Simulation summary

| Formula | Theory | Remark | Result |
|---|---|---|---|
| germanium diffusion along the (10-11)[1-210] symmetric tilt grain boundary in hexagonal close-packed ruthenium | GGA-PBEsol | the same calculation in r2SCAN missed its lab check | total activation energy for diffusion along [1-210] 4.01 eV; total activation energy for diffusion along [10-1-2] 4.70 eV; activation energy difference relative to bulk diffusion, along the easiest direction -0.73 eV; segregation-corrected activation energy difference, Qgb + E_seg − Q_bulk (easiest direction) -1.45 eV |
| the gas-phase dissociation SbMe2(NEtMe) → SbMe(NEtMe) + CH3 | ωB97M-V//ωB97X-D3(BJ) | not checked against measurements | bond dissociation energy (BDE) at 0 K 2.45 eV |